crystal	space group	system	theory	remark	result	measured
beta-SrHN	-	-	r2SCAN	-	volume per atom 13.9 Å³/atom	-
GaAl3Sb4	Cm	-	HSE06	-	theoretical lowest direct band-gap energy E_dir 1.050 eV	-
NaIrSe2	P-3m1	-	PBEsol	without LO-TO splitting	highest-frequency Γ mode without LO–TO splitting 227 cm-1	-
Sc2PBi	P63/mmc	-	vdW-DF3-opt1	-	volume per atom 21.8 Å³/atom	-
SrCd2Ga2	I4/mmm	-	PBEsol	-	basal-plane ρe-ph at 300 K 14.14 μΩ-cm; phonon contribution to the c-axis resistivity at 300 K 8.090 μΩ-cm; λep 0.330; average distance an electron travels between collisions at 300 K 12.94 nm	-
Ga2AlNP2	P3m1	(0001) biaxial strain, ε = +1%	r2SCAN	-	perpendicular strain ε⊥ along the (0001) normal -0.451 %	-
Hf2Si	I4/mcm	-	r2SCAN	-	electronic density of states near the Fermi level (within about 0.2 eV) 0.343 states/eV per atom	-
CsYIn2I4Br2	P1	uniaxially strained by +1% along [001]	HSE06	-	theoretical lowest direct band-gap energy E_dir 3.092 eV	-
GaAl2P3	Imm2	+3% biaxial strain in the (001) plane	PBEsol	-	theoretical Eg 1.14 eV	-
Co4Al4Si3Ge	I4mm	-	SevenNet-l3i5 (machine-learned potential)	-	arithmetic mean of the Voigt and Reuss shear moduli 31.39 GPa; E_Hill 87.67 GPa; highest phonon frequency at q = 0 for the cell used in the calculation 366.4 cm-1; enthalpy of mixing ΔH_mix from the P4/nmm end members CoAlGe and CoAlSi -2.834 meV atom⁻¹; polycrystalline Poisson's ratio ν (Hill average) 0.397; vL (polycrystal) 6.003 km/s	-
RhIn2	I4/mcm	-	PBEsol	-	bulk modulus 94 GPa	-
ZnAsP	I2_12_12_1	-	PBEsol	-	theoretical Eg 0.51 eV	-
rock salt SrO	Fm-3m	-	mBJ	-	theoretical Eg 4.91 eV	band gap = 5.8 eV
Au2BrI	P-42_1m	at 1 GPa	r²SCAN+D3(BJ)	without LO-TO splitting	highest-frequency Γ mode without LO–TO splitting 232 cm-1	-
Cd3Hg3Se2S4	Cm	-	r2SCAN	-	theoretical Eg 0.48 eV	-
LaCuS2	P3m1	at 1 GPa	HSE06	-	theoretical lowest direct band-gap energy E_dir 2.881 eV	-
TaSnSSe3	P3m1	-	r²SCAN+rVV10	-	lowest zone-centre optic mode frequency (negative when imaginary) -35.65 cm-1	-
Ti2TaW3	Cmmm	-	HSE06	-	volume per atom 16.1 Å³/atom	-
HfV4	C2/m	on the lattice of HfNb4	HSE06	-	electronic density of states near the Fermi level (within about 0.2 eV) 1.246 states/eV per atom	-
CdH4O2Br2	C2/m	-	evGW@r²SCAN	-	theoretical Eg 6.53 eV	-
K2TiH5	P4/mmm	-	PBEsol+DMFT	-	highest long-lived on-site d-electron moment in the paramagnetic (PM) phase 0.844 μ_B; maximum instantaneous local moment of a d shell 1.508 μ_B; quasiparticle mass enhancement factor m*/mb 2.886	-
Ni7Au	Fm-3m	-	r2SCAN	-	density 10.94 g/cm3; mean NN distance 2.536 Å; lattice parameter a 7.173 Å; average distance from the Au site to its 12 nearest neighbors 2.536 Å	-
ZrPt2S2Te4	P3m1	at 1.5 GPa	M06-SX	-	theoretical Eg 0.00 eV	-
Cd2Zn2STe3	Pmm2	-	PET-OMAD-S (machine-learned potential)	-	arithmetic mean of the Voigt and Reuss shear moduli 18.66 GPa; E_Hill 49.60 GPa; polycrystalline Poisson's ratio ν (Hill average) 0.329; vL (polycrystal) 3.612 km/s; polycrystalline transverse sound velocity 1.824 km/s; elastic-constant Debye temperature TD 199.3 K	-